InGaZnO₄ in a low-density amorphous state at 5.24 g/cm³, Zn atom (neighbours O at 1.99, 2.03, 2.08 and 2.09 Å; H at 1.83 Å; nearest metal Zn at 2.93 Å; 1.83 Å from the defect) at interstitial H (charge -1; as H on metal; nearest metals Zn at 1.8 Å, In at 1.9 Å, Zn at 2.7 Å, Ga at 2.7 Å and In at 2.8 Å) by HSE06 on r2SCAN geometries (remark: such values missed their lab check; a learned potential made the glass; usually not the lowest form at this charge; includes a lasting rearrangement of the glass) -> ⁶⁷Zn NMR quadrupolar coupling parameter C_Q 14.8 MHz, electric-field-gradient (EFG) asymmetry η 0.53